According to HSE06+SOC, Ga substituting for Ge in the amorphous layer at the Ti0.50(Si,Ge)0.50/Si0.5Ge0.5 interface (site 9, coordinated by 5 Ti, 1 Ge and 2 Si, sample 4) has a segregation energy from the bulk of -0.73 eV and a shift of the electron barrier of -0.02 eV.